First-principles data

1. hcp hafnium metal: WC electronic density of states near the Fermi level (within about 0.2 eV) 0.813 states/eV per atom
2. RuNiGe2 (P21), (100)-oriented surface, 4.7 Å film: DFT (PBEsol) electronic density of states near the Fermi level (within about 0.2 eV) 0.426 states/eV per atom
3. columbium, slab cut parallel to the (001) plane, about 10 Å thick, with Ta for the outermost Nb: r2SCAN meta-GGA electronic density of states near the Fermi level (within about 0.2 eV) 0.810 states/eV per atom
4. NiAl5 (C2/m): DFT (PBE) electronic density of states near the Fermi level (within about 0.2 eV) 0.385 states/eV per atom
5. Ti2CrN3 (Immm), (010)-oriented surface, 8.4 Å film: PW91 electronic density of states near the Fermi level (within about 0.2 eV) 0.324 states/eV per atom, spin polarisation near the Fermi level -30.08 %, highest spin magnetic moment among all atomic sites 2.869 μ_B
6. NiCu5 (C2/m), (010)-oriented surface, 3.8 Å film: DFT-LDA (remark: doubtful) electronic density of states near the Fermi level (within about 0.2 eV) 0.557 states/eV per atom
7. PdNiGeSi (Pmc21), (010) surface, 17.7 Å film: DFT-LDA electronic density of states near the Fermi level (within about 0.2 eV) 0.374 states/eV per atom
8. VRuO4 (Cmmm): DFT (PBE) electronic density of states near the Fermi level (within about 0.2 eV) 0.626 states/eV per atom